DFT results

PBEsol predicts that Ag on Nb's site at the 1/2⟨111⟩ 71° mixed dislocation in cubic niobium metal (Nb) (Im3̄m, cubic) (Burgers vector 1/2⟨111⟩, line along ⟨111⟩, glide plane (110), one defect per 8.5 Å of line) has a nearest-neighbor distance of Ag in the bulk of 2.85 angstrom and a Lowdin charge of Ag, bulk of 0.60 e.